First-principles data

- polar o-ZrO2 with 6.25% of the cations replaced by Er and 1.56% of the O sites left vacant as compensation, (111) thin film, in-plane biaxial strain +2%, one Zr30Er2O63 quasirandom supercell, homogeneous ferroelectric switching along the Pbcm path in which O²⁻ penetrates the cation planes: GGA-PBEsol (remark: not checked against measurements) ferroelectric switching barrier 150.0 meV per formula unit, energy offset of the reversed-polarization state from the starting state, without dopant migration -3.0 meV per formula unit, Ps along c (ΔP/2) 70.2 μC cm⁻²
- wurtzite ZnO with Li on 4.17% of the cation sites and B on 4.17% of the cation sites, stress-free, one quasi-random Zn44Li2B2O48 cell, uniform polarization reversal through the layered hexagonal structure: r2SCAN+rVV10 (remark: not checked against measurements) ferroelectric switching barrier 120.7 meV per formula unit, energy offset of the reversed-polarization state from the starting state, without dopant migration -2.3 meV per formula unit, Ps along c (ΔP/2) 87.8 μC cm⁻²
- (Sr, Si)-codoped w-AlN with Sr on 8.33% and Si on 8.33% of cation sites, unstressed, one Al40Sr4Si4N48 SQS, uniform polarity inversion across the flat-layer hexagonal state: HSE06 on r2SCAN+rVV10 geometries (remark: not checked against measurements) ferroelectric switching barrier 313.9 meV per formula unit
- polar orthorhombic Hf0.5Zr0.5O2 (space group Pca2_1) with 6.25% of the cations replaced by Zn and 6.25% by W, stress-free, one SQS (Hf14Zr14Zn2W2O64), homogeneous switching, polar layers become spacers and spacers become polar: r2SCAN+rVV10 (remark: not checked against measurements; another path to the same state is lower) ferroelectric switching barrier 71.9 meV per formula unit
- (Mg, W)-codoped w-AlN with Mg on 12.5% and W on 4.17% of cation sites, unstressed, one Al40Mg6W2N48 SQS, uniform polarity inversion across the flat-layer hexagonal state: HSE06 on r2SCAN+rVV10 geometries (remark: not checked against measurements) ferroelectric switching barrier 135.9 meV per formula unit
- Hf0.5Zr0.5O2 (Pca2₁) doped with Ce at 12.5% of the cation sublattice, (111) film, equibiaxial strain 0%, one SQS realization (Hf14Zr14Ce4O64), lowest unconstrained path found for polarization switching in 32 f.u.: LDA (remark: not checked against measurements) ferroelectric switching barrier 26.6 meV per formula unit
- (Mg, Ti)-codoped w-AlN with Mg on 16.7% and Ti on 16.7% of cation sites, (0001) film, equibiaxial strain +3%, one SQS realization (Al32Mg8Ti8N48), lowest unconstrained path found for polarization switching in 48 f.u.: r²SCAN (remark: not checked against measurements) ferroelectric switching barrier 55.5 meV per formula unit
- polar orthorhombic ZrO2 (space group Pca2_1) with 6.25% of the cations replaced by Sc and 6.25% by V, stress-free, one SQS (Zr28Sc2V2O64), homogeneous switching, polar layers become spacers and spacers become polar: r2SCAN+rVV10 (remark: not checked against measurements) ferroelectric switching barrier 13.8 meV per formula unit, energy offset of the reversed-polarization state from the starting state, without dopant migration -3.7 meV per formula unit, Ps along c (ΔP/2) 42.3 μC cm⁻²
- polar o-ZrO2 with 6.25% of the cations replaced by Sr and 3.12% of the O sites left vacant as compensation, (111) thin film, in-plane biaxial strain 0%, one Zr30Sr2O62 quasirandom supercell, homogeneous ferroelectric switching along the Pbcm path in which O²⁻ penetrates the cation planes: GGA-PBEsol (remark: not checked against measurements) ferroelectric switching barrier 122.0 meV per formula unit, energy offset of the reversed-polarization state from the starting state, without dopant migration 0.1 meV per formula unit, Ps along c (ΔP/2) 62.5 μC cm⁻²
- polar orthorhombic ZrO2 (space group Pca2_1) with 6.25% of the cations replaced by Y and 6.25% by Nb, (001) film, equibiaxial strain +2%, one SQS realization (Zr28Y2Nb2O64), lowest unconstrained path found for polarization switching in 32 f.u.: r²SCAN (remark: not checked against measurements; the path passes a structure below both polar states; its saddle is one of uniform reversal) ferroelectric switching barrier 3.6 meV per formula unit
- O-deficient orthorhombic Pca2_1 HfO2 with uncompensated vacancies on 3.12% of the O sites, Hf32O62 supercell of a (111) film at 0% biaxial strain, uniform switching path through Pbcm with oxygen crossing the cation planes: LDA (remark: not checked against measurements) ferroelectric switching barrier 147.4 meV per formula unit, energy offset of the reversed-polarization state from the starting state, without dopant migration 0.0 meV per formula unit, Ps along c (ΔP/2) 65.9 μC cm⁻²
- O-deficient orthorhombic Pca2_1 ZrO2 with uncompensated vacancies on 3.12% of the O sites, (001) film at 0% biaxial strain, Zr32O62 cell, lowest unconstrained path found for polarization reversal in 32 formula units: GGA-PBEsol (remark: not checked against measurements; a path that begins at a vacancy wasn't tried) ferroelectric switching barrier 32.7 meV per formula unit
- (Mg, Zr)-codoped wurtzite AlN (25% and 25% of cation sites, respectively) with the dopants ordered into continuous columns parallel to c, stress-free Al24Mg12Zr12N48 supercell, lowest-barrier unconstrained polarization reversal pathway found in 48 f.u.: GGA-PBEsol (remark: not checked against measurements) ferroelectric switching barrier 34.6 meV per formula unit
- w-Al0.67Sc0.33N:(Si,C) with Si substituting 2.08% of cations and C substituting 2.08% of anions, unstressed, one Al31Sc16SiCN47 SQS, +P to −P along the lowest unconstrained path located, 48 f.u. switched: r2SCAN+rVV10 (remark: not checked against measurements) ferroelectric switching barrier 58.7 meV per formula unit
- polar orthorhombic (Pca21) HfO2 with Y on 6.25% of the cation sites and compensating vacancies on 1.56% of the O sites, (111) film at -3% biaxial strain, one quasi-random Hf30Y2O63 cell, uniform polarization reversal with the polar and spacer layers swapping roles: r2SCAN+rVV10 (remark: not checked against measurements) ferroelectric switching barrier 48.9 meV per formula unit, energy offset of the reversed-polarization state from the starting state, without dopant migration 18.5 meV per formula unit, Ps along c (ΔP/2) 54.6 μC cm⁻², out-of-plane Ps 32.9 μC cm⁻²
- polar o-Hf0.5Zr0.5O2 with 12.5% of the cations replaced by Ga and 3.12% of the O sites left vacant as compensation, (111) thin film, in-plane biaxial strain 0%, one Hf14Zr14Ga4O62 quasirandom supercell, homogeneous ferroelectric switching along the Pbcm path in which O²⁻ penetrates the cation planes: HSE06 on r2SCAN+rVV10 geometries (remark: not checked against measurements; includes an atom's hop to another site) ferroelectric switching barrier 163.0 meV per formula unit
- Si-doped wurtzite ZnO with Si on 4.17% of cation sites and charge-compensating vacancies on 4.17% of cation sites, unstressed, one Zn44Si2O48 SQS, uniform polarity inversion across the flat-layer hexagonal state: r2SCAN+rVV10 (remark: not checked against measurements) ferroelectric switching barrier 96.8 meV per formula unit, energy offset of the reversed-polarization state from the starting state, without dopant migration 0.0 meV per formula unit, Ps along c (ΔP/2) 85.9 μC cm⁻²
- polar o-HfO2 with 6.25% of the cations replaced by Gd and 1.56% of the O sites left vacant as compensation, (001) film, -1% biaxial strain, Hf30Gd2O63 SQS cell, homogeneous polarization switching with polar and spacer layers interchanged: r2SCAN+rVV10 (remark: not checked against measurements) ferroelectric switching barrier 70.5 meV per formula unit, energy offset of the reversed-polarization state from the starting state, without dopant migration 22.5 meV per formula unit, Ps along c (ΔP/2) 52.5 μC cm⁻²
- wurtzite AlN with Zn on 16.7% of the cation sites and Hf on 16.7% of the cation sites, (0001) film at +1% biaxial strain, one quasi-random Al32Zn8Hf8N48 cell, lowest unconstrained path found for polarization reversal in 48 formula units: LDA (remark: not checked against measurements) ferroelectric switching barrier 67.3 meV per formula unit
- (Zn, Zr)-codoped w-GaN with Zn on 16.7% and Zr on 16.7% of cation sites, (0001) film, equibiaxial strain +2%, one SQS realization (Ga32Zn8Zr8N48), lowest unconstrained path found for polarization switching in 48 f.u.: HSE06 on r2SCAN+rVV10 geometries (remark: not checked against measurements) ferroelectric switching barrier 77.1 meV per formula unit
- polar o-HfO2 with 12.5% of the cations replaced by Gd and 3.12% of the O sites left vacant as compensation, (001) thin film, in-plane biaxial strain 0%, one Hf28Gd4O62 quasirandom supercell, homogeneous ferroelectric switching along the Pbcm path in which O²⁻ penetrates the cation planes: r²SCAN (remark: not checked against measurements) ferroelectric switching barrier 188.3 meV per formula unit, energy offset of the reversed-polarization state from the starting state, without dopant migration 27.6 meV per formula unit, Ps along c (ΔP/2) 69.9 μC cm⁻²
- polar orthorhombic HfO2 (space group Pca2_1) with 6.25% of the cations replaced by Sc and 3.12% by Mo, 0 GPa, one Hf29Sc2MoO64 quasirandom supercell, spatially uniform +P to −P switching, cross-plane oxygen motion through Pbcm: r2SCAN+rVV10 (remark: not checked against measurements) ferroelectric switching barrier 161.4 meV per formula unit, energy offset of the reversed-polarization state from the starting state, without dopant migration 1.9 meV per formula unit, Ps along c (ΔP/2) 68.4 μC cm⁻²
- (Li, Y)-codoped w-ZnO with Li on 8.33% and Y on 8.33% of cation sites, unstressed, one Zn40Li4Y4O48 SQS, +P to −P along the lowest unconstrained path located, 48 f.u. switched: r2SCAN+rVV10 (remark: not checked against measurements) ferroelectric switching barrier 43.0 meV per formula unit
- (Ca, Sn)-codoped w-GaN with Ca on 12.5% and Sn on 12.5% of cation sites, unstressed, one Ga36Ca6Sn6N48 SQS, +P to −P along the lowest unconstrained path located, 48 f.u. switched: LDA (remark: not checked against measurements) ferroelectric switching barrier 81.8 meV per formula unit
- polar o-Hf0.5Zr0.5O2 with 6.25% of the cations replaced by Sr and 3.12% of the O sites left vacant as compensation, (001) film, equibiaxial strain 0%, one SQS realization (Hf15Zr15Sr2O62), lowest unconstrained path found for polarization switching in 32 f.u.: GGA-PBEsol (remark: not checked against measurements) ferroelectric switching barrier 27.0 meV per formula unit
- wurtzite Al0.67Sc0.33N with As on 8.33% of the anion sites, stress-free, one quasi-random Al32Sc16N44As4 cell, uniform polarization reversal through the layered hexagonal structure: GGA-PBEsol (remark: not checked against measurements) ferroelectric switching barrier 163.6 meV per formula unit, energy offset of the reversed-polarization state from the starting state, without dopant migration 7.2 meV per formula unit, Ps along c (ΔP/2) 104.7 μC cm⁻²
- polar orthorhombic (Pca21) Hf0.25Zr0.75O2 with Ge on 3.12% of the cation sites, stress-free, one quasi-random Zr24Hf7GeO64 cell, uniform polarization reversal with the polar and spacer layers swapping roles: r²SCAN (remark: not checked against measurements; another path to the same state is lower) ferroelectric switching barrier 55.0 meV per formula unit
- (Ca, Si)-codoped w-AlN with Ca on 16.7% and Si on 16.7% of cation sites, (0001) film, equibiaxial strain -2%, one SQS realization (Al32Ca8Si8N48), lowest unconstrained path found for polarization switching in 48 f.u.: LDA (remark: not checked against measurements) ferroelectric switching barrier 69.6 meV per formula unit
- wz-BeO with a cation-site Mg concentration of 25%, unstressed, one Be36Mg12O48 SQS, +P to −P along the lowest unconstrained path located, 48 f.u. switched: HSE06 on r2SCAN+rVV10 geometries (remark: not checked against measurements) ferroelectric switching barrier 37.6 meV per formula unit
- polar o-Hf0.5Zr0.5O2 with 6.25% of the cations replaced by Tm and 1.56% of the O sites left vacant as compensation, 0 GPa, one Hf15Zr15Tm2O63 quasirandom supercell, spatially uniform +P to −P switching, cross-plane oxygen motion through Pbcm: r2SCAN+rVV10 (remark: not checked against measurements) ferroelectric switching barrier 148.5 meV per formula unit, energy offset of the reversed-polarization state from the starting state, without dopant migration 3.3 meV per formula unit, Ps along c (ΔP/2) 66.4 μC cm⁻²
- Al-doped ferroelectric orthorhombic ZrO2 (Pca2_1) with 12.5% of the cations substituted, the dopants clustered on neighboring sites and charge-compensating vacancies on 3.12% of the O sites, uniform P → −P switching, O through the cation planes via Pbcm, unstressed Zr28Al4O62 cell: r2SCAN+rVV10 (remark: not checked against measurements) ferroelectric switching barrier 132.3 meV per formula unit, energy offset of the reversed-polarization state from the starting state, without dopant migration 5.7 meV per formula unit, Ps along c (ΔP/2) 82.1 μC cm⁻²
- wurtzite AlN with Be on 4.17% of the cation sites and Zr on 4.17% of the cation sites, stress-free, one quasi-random Al44Be2Zr2N48 cell, uniform polarization reversal through the layered hexagonal structure: LDA (remark: not checked against measurements) ferroelectric switching barrier 168.4 meV per formula unit, energy offset of the reversed-polarization state from the starting state, without dopant migration -0.8 meV per formula unit, Ps along c (ΔP/2) 133.0 μC cm⁻²